First-principles data

Formula; Symmetry; Case; Theory; Remark; Result
2H-MoS₂; -; Fᵢ; DD-RSH-CAM; -; d_min(F–S), q = +1 1.53 Å
Ag_Al substitution at the Σ5 (210)[001] STGB in Cu3Au-type Al₃Sc; -; 2.68 solute atoms per nm²; LAK + Landauer transport; "the same calculation in r2SCAN missed its lab check on pure metals' clean boundaries; may not be converged"; "excess specific resistance relative to the clean boundary 0.79 fΩ m²; area-specific resistance 2.35 fΩ m²; 1 − T̄ (T̄ = mean electron transmission probability) 57.5 %; Landauer–Büttiker conductance per unit area 0.2443 ×10¹⁵ S/m²"
amorphous InGaZnO4 of low density (5.53 g/cm³); -; "Ga atom (bonded to 4 O; 3.46 Å from the defect) at an O vacancy holding one H (charge +1; as H on metal; the missing O was bonded to 2 In and 1 Zn; nearest metals In at 1.9 Å, In at 2.0 Å, In at 3.2 Å, Zn at 3.4 Å and In at 3.4 Å)"; LAK on r2SCAN geometries; "such values missed their lab check; a learned potential made the glass; includes a lasting rearrangement of the glass"; ⁷¹Ga quadrupolar coupling constant C_Q -15.3 MHz
amorphous 1:1:4 indium-gallium-zinc oxide; -; "Zn atom (neighbours O at 1.95, 2.10, 2.15, 2.16 and 2.19 Å; nearest metal Zn at 2.67 Å; 4.4 Å from the defect) at interstitial H (charge 0; as H on metal; nearest metals Zn at 1.7 Å, Zn at 1.7 Å, Zn at 3.3 Å, Ga at 3.4 Å and In at 3.5 Å)"; HSE06 on r2SCAN geometries; "a learned potential made the glass; the structure isn't a minimum in HSE06; this form is never the stable one in HSE06"; "integrated s spin density within the atom's PAW sphere -0.004 electrons; spin-up minus spin-down p occupancy of the atom's PAW sphere -0.002 electrons; d spin density integrated over the atom's PAW sphere 0.007 electrons"
a-In-Ga-O (cation ratio In:Ga = 3:1); -; "O atom (neighbours Ga at 1.80 Å (which has 3 O), In at 2.20 Å (6 O), In at 2.22 Å (6 O); 2.91 Å from the defect) at an O vacancy (charge +1; the missing O was bonded to 1 In and 2 Ga; nearest metals Ga at 1.7 Å, In at 2.1 Å, Ga at 2.4 Å, Ga at 2.7 Å and Ga at 3.5 Å)"; LAK on r2SCAN geometries; "a learned potential made the glass; this form is never the stable one in HSE06"; "integrated s spin density within the atom's PAW sphere 0.006 electrons; spin-up minus spin-down p occupancy of the atom's PAW sphere 0.111 electrons"
gaseous Ni(PF3)3; -; name: tris(trifluorophosphine)nickel; ωB97M-V//ωB97X-D3(BJ); -; "ΔE for cation relaxation from the neutral equilibrium structure -0.91 eV; ΔE_relax (anion, neutral geometry → anion geometry) -0.43 eV"
P at the Σ7 [0001] symmetric tilt grain boundary with (21-30) boundary plane in hcp Ru; -; substituting for Ru, 3.28 solute atoms per nm²; DFT-r2SCAN; the solute changed the boundary's structure; "d_min(P-Ru) 2.30 Å; Bader charge of the P solute -0.31 e; Δδn (normal expansion, relative to clean GB) -0.18 Å"
the gas-phase dissociative ionization e⁻ + FeF(CO)3 → FeF(CO)2⁺ + CO + 2 e⁻; -; -; ωB97M-V//ωB97X-D3(BJ); "not checked against measurements; a ground state's spin is unsure"; thermodynamic threshold energy at 0 K 8.18 eV
Pca2_1 HfO₂:Si (6.25% of cation sites) with the dopants placed in successive adjacent cation planes perpendicular to the polar phase's c axis; -; stress-free, Hf30Si2O64 cell; DFT-r2SCAN; not checked against measurements; "lattice parameter a 5.282 Å; lattice constant b 5.015 Å; cell length c 5.045 Å"
bare W(110) slab; -; "MoOF4 adsorbed on a full inhibitor layer of aniline (bound by aniline → C6H6N* + ½ H2; 2.0 per nm²), 1.48 nm² cell"; optB88-vdW//r2SCAN+rVV10; not checked against measurements; adsorption energy of the intact molecule, negative when bound -3.98 eV
InCl3 adsorbed on β-Si3N4(0001) with 6.0 NH2 and 6.0 NH per nm²; -; coverage 0.67 per nm², intact; HSE06-D3//r2SCAN+rVV10; "not checked against measurements; counts from the monomer, though the vapour can be largely dimers"; adsorption energy, defined as E(adsorbate/surface) − E(surface) − E(free adsorbate) -2.18 eV
Si; -; Fᵢ-Sn_Si associate, charge 0, spin 1/2, about Cs symmetry, nucleus: F with 1 Si at 1.66 Å and 1 Sn at 2.20 Å, part of the defect, 2.2 Å from the atom with the most spin; PBEsol on HSE06 geometries; "this charge is never the stable one; probably depends on the cell's size"; spin density integrated over the atom's Voronoi cell 0.018 electrons
clean NiAl(110) surface; -; "N atom (bonded to 2 C and Hf; one of 2 alike) of intact adsorbed HfCp(NMe2)3, coverage 1.08 per nm²"; RPBE ΔSCF on r2SCAN+rVV10 geometries; "its lab check passed, but had no case like this; the hole is probably overscreened in this small cell; a charge-transfer final state, so the main line may lie higher"; N 1s BE (vs. EF, one-point calibration to experiment) 399.06 eV
α-quartz SiO₂; -; Ir_Si, net spin 0 μB at charge +1 and 1 μB at charge 0, in a metastable form at charge 0; HISS; -; "mass-weighted atomic displacement between the relaxed +1 and 0 charge states 4.33 amu^½ Å; largest shift in atomic position between the relaxed +1 and 0 charge states 0.35 Å"
w-AlN with Mg at 6.25% of the metal sites and charge-balancing vacancies at 2.08% of the N sites; -; stress-free, one quasi-random Al45Mg3N47 cell; DFT (LDA); -; piezoelectrically stiffened longitudinal sound velocity along the c axis 10.54 km s⁻¹
Rh(111) (clean surface); -; B atom (bonded to 3 Cl, and to Rh of the surface) of intact adsorbed BCl3, coverage 1.01 per nm²; r2SCAN on r2SCAN+rVV10 geometries; at best metastable, as a reacted form is lower; "B Bader charge (ground state) 1.53 e; q_Bader(B) with the core hole (hole charge included) 0.28 e; screening electrons gained by the adsorbate with the core hole (Bader count, which overstates charge transfer) 1.03"
O vacancy near the interface of orthorhombic Hf₀.₅Zr₀.₅O₂(100) on amorphous SiO₂; -; 4.6 Å into the amorphous SiO2 from interface 2, at a site bonded to 2 Si, Fermi level at the VBM of orthorhombic Hf0.5Zr0.5O2, against O2 molecules; HISS; "one site in one model; not converged with the cell's size; not checked against measurements"; formation energy of the defect with charge q = +2 0.23 eV
hydroxylated m-ZrO₂(-111) slab with 4.5 bridge-bonded OH per nm² of surface; -; "surface Zr atom (bonded to 6 O, and to O of the adsorbate; 1.3 Å below the adsorbate-free surface's top heavy atom) beside the adsorbed product of the step O-HfCl3* + H2O → O-HfCl2(OH)* + HCl (earlier: HfCl4 binds at O-H and loses Cl as HCl), coverage 0.75 per nm²"; r2SCAN on r2SCAN+rVV10 geometries; the product may have lower forms; "Zr Bader charge (ground state) 2.66 e; q_Bader(Zr) with the core hole (hole charge included) 2.71 e"
CH₂CH(CH₂)OH on Ir(111); -; -; optB88-vdW//rev-vdW-DF2; the same calculation in rev-vdW-DF2 missed its lab check; energy of formation from CH₄(g), H₂O(g) and H₂(g) 1.74 eV
bare Mo(110); -; "reaction Hf(NMe2)4 → C8H23HfN4* + H* (by C-H scission; Hf(NMe2)4 = tetrakis(dimethylamido)hafnium) at a full inhibitor layer of butanal (bound by butanal → C4H7O* + ½ H2; 5.9 per nm²), less one molecule per cell,, 1.54 nm² cell, gas at 10 Pa"; transition-state theory on optB88-vdW//r2SCAN+rVV10; "not checked against measurements; a product has no bond to the surface, and might desorb; assumes that the H is carried off; with estimated vibrations"; "log10 of the net turnover frequency in s⁻¹ at 150 °C, neglecting competing reactions -19.8; log10 of the net turnover frequency in s⁻¹ at 250 °C, neglecting competing reactions -17.2; log10 of the net turnover frequency in s⁻¹ at 350 °C, neglecting competing reactions -15.4"
monoclinic ordered Hf₀.₅Zr₀.₅O₂; Pc; W_Hf, net spin 3 μB at charge -1 and 2 μB at charge -2; DFT-HSE06; "one charge is never the lowest (negative U); the host also self-traps holes; such energies were too low in their lab check"; classical (Franck-Condon) emission energy for radiative hole capture at charge -2 3.84 eV
N_O in amorphous In-Zn oxide (In:Zn = 2:1); -; at an O site originally bonded to Zn at 1.96 Å, Zn at 2.04 Å, In at 2.13 Å, In at 2.20 Å; DD-PBE0; "a learned potential made the glass; not checked against measurements, and a related check on crystals missed; a single hole may be bound too weakly; one site in one model"; effective correlation energy U_eff -0.16 eV
orthorhombic HfSi; Pnma; (101) facet, outer planes as cut: Si/HfSi/Hf/Hf at depths of 0.0/0.4/1.5/1.9 Å, axes: 6.9 × 3.8 × 5.2 Å; r2SCAN+rVV10//rev-vdW-DF2; not checked against measurements; surface formation energy 2.60 J m-2
an SnS-type monolayer of GeS; -; at -4% biaxial strain, relaxed from a polar start; HSE06 on r2SCAN+rVV10 geometries; not checked against measurements; theoretical band-gap energy 1.92 eV